{"compound": "[WO(C₃H₄O₃)(OH)₂(H₂O)] species in an aqueous medium", "system": "distorted octahedral, singlet, ligand bound by 1 alcohol O and 1 carboxyl O; ligand, in any protonation state: L-lactate", "method": "B3LYP-D4/C-PCM with no outer waters", "bond length from W to the ligand's alcohol O [Å]": 1.914, "bond length r(W–O) to the ligand's carboxyl group [Å]": 2.060, "r(W-oxo) [Å]": 1.715, "W–OH bond length [Å]": 1.900, "W–O distance to the aqua ligand [Å]": 2.381}